Calculated properties

antiparallel bilayer of CdI2-type ZnCl2 on H-MoTe2 in AbA BaC stacking, anion positions in capital letters, lowest plane first, strained to remove the lattice mismatch | HSE06 on r2SCAN+rVV10 geometries (remark: not checked against measurements) | calculated VBM–CBM gap: 1.5 eV
antiparallel bilayer PtSe2 with AbC AcB stacking, anion sites in capitals, lowest plane first, at a biaxial strain of +4% | HSE06 on r2SCAN+rVV10 geometries (remark: not checked against measurements) | calculated VBM–CBM gap: 0.9 eV
polar orthorhombic HfO2 (space group 29) with a cation-site Si fraction of 6.25%, Hf30Si2O64 SQS (one configuration), (001) film strained biaxially by +1%, collective polarization reversal with role reversal of polar and spacer layers | HSE06 on r2SCAN+rVV10 geometries (remark: the polar phase is strongly distorted) | calculated VBM–CBM gap (at the transition state): 6.3 eV
HfO2:Al (Pca2₁, 6.25% cation-site substitution, 1.56% of O sites vacant for charge balance), (001) film, -1% biaxial strain, one Hf30Al2O63 SQS | r²SCAN (remark: not checked against measurements) | calculated VBM–CBM gap (counting any defect levels): 4.3 eV